An O atom (bonded to 3 In and 1 Zn at 2.06 to 2.16 Å) in a-InZnO (In:Zn = 1:1) (pristine, quenched model 5) was studied in DFT (r2SCAN) (remark: such values missed their lab check; a learned potential made the glass), where its C_Q(¹⁷O) equals -3.43 MHz and its EFG tensor asymmetry equals 0.50.
An O atom (of a hydroxyl; neighbours In at 2.23 Å (which has 6 O), In at 2.26 Å (5 O), In at 2.40 Å (6 O); H at 0.984 Å; 0.98 Å from the defect) at interstitial H (charge +1; as a hydroxyl; nearest metals Ga at 2.5 Å, In at 2.6 Å, In at 2.6 Å, In at 2.8 Å and Zn at 3.2 Å) in amorphous indium gallium zinc oxide with an atomic ratio of In:Ga:Zn = 2:3:1 was studied in LAK on r2SCAN geometries (remark: such values missed their lab check; a learned potential made the glass; includes a lasting rearrangement of the glass), where its C_Q(¹⁷O) equals -5.27 MHz and its EFG tensor asymmetry equals 0.14.
Within LAK on r2SCAN geometries, an O atom (bonded to 2 In and 1 Ga; 3.10 Å from the defect) at an O vacancy holding one H (charge -1; as H on metal; the missing O was bonded to 2 In and 1 Ga; nearest metals Ga at 1.5 Å, In at 1.8 Å, In at 2.3 Å, Ga at 3.0 Å and Ga at 3.3 Å) in a-InGaO (In:Ga = 1:1) (remark: such values missed their lab check; a learned potential made the glass; it may ionize in a larger cell; metals trap two of the electrons, and in HSE06 such forms are almost never as stable as charge +1) is found to have a C_Q(¹⁷O) of 5.08 MHz.
An O atom (bonded to 2 In and 2 Zn; 3.12 Å from the defect) at an O vacancy holding one H (charge +1; as H on metal; the missing O was bonded to 2 In and 1 Zn; nearest metals Zn at 2.0 Å, In at 2.1 Å, In at 2.5 Å, Zn at 2.8 Å and Zn at 3.2 Å) in a-InZnO (In:Zn = 1:5) was studied in HSE06 on r2SCAN geometries (remark: such values missed their lab check; a learned potential made the glass), where its C_Q(¹⁷O) equals -2.54 MHz.